orthorhombic HfOS7Ti3 (Amm2) / DFT-PBE / formation energy from the elements -1.41 eV atom⁻¹
tetragonal AlBr4Cl2Cs2In (I4/mmm) / SevenNet-0+D3(BJ) (machine-learned potential) / formation energy from the elements -1.64 eV atom⁻¹
FeCoSi4 (R-3m) / DFT (LDA) (remark: doubtful: it includes the strain energy of another functional's geometry) / formation energy from the elements -0.52 eV atom⁻¹
rhombohedral C2HfSi (R3m) / SevenNet-l3i5 (machine-learned potential) / formation energy from the elements -0.03 eV atom⁻¹
Ti3CN2 (Cmmm) / rev-vdW-DF2 (remark: doubtful: it includes the strain energy of another functional's geometry) / formation energy from the elements -1.68 eV atom⁻¹
monoclinic CGe3Si3Sn (Cm) / DFT-PBE (remark: doubtful: it includes the strain energy of another functional's geometry) / formation energy from the elements 0.18 eV atom⁻¹
Ga3Al2AsSb4 (Cm) / DFT-PBEsol / formation energy from the elements -0.16 eV atom⁻¹
orthorhombic CGeSi2 (Pmn2_1) / DFT (r2SCAN) / formation energy from the elements 0.28 eV atom⁻¹
Fe4MnPdPt2Ni8 (Fmm2) / DFT (LDA) (remark: doubtful: it includes the strain energy of another functional's geometry) / formation energy from the elements -0.02 eV atom⁻¹
monoclinic Ge2Ir2PdPtSi2 (Pm) / DFT-PBEsol / formation energy from the elements -0.60 eV atom⁻¹
monoclinic hafnium tantalum niobium nitride (HfTa3Nb2N6) (Cm) / SevenNet-0 (machine-learned potential) / formation energy from the elements -1.17 eV atom⁻¹
triclinic Pt3S2Se2Te2 (P1) / PET-OMat-S (machine-learned potential) / formation energy from the elements -0.36 eV atom⁻¹
orthorhombic GePdPtSi (Pmn2_1) / DFT-PBEsol / formation energy from the elements -0.61 eV atom⁻¹
monoclinic I4SSb4Se3 (Pm) / PBE+D3(BJ) / formation energy from the elements -0.49 eV atom⁻¹
hexagonal Lu-Th-Al compound LuThAl6 (P-6m2) / DFT (LDA) / formation energy from the elements -0.38 eV atom⁻¹
trigonal C12GePb2Si9 (P3m1) / DFT (r2SCAN) (remark: doubtful: it includes the strain energy of another functional's geometry) / formation energy from the elements 0.10 eV atom⁻¹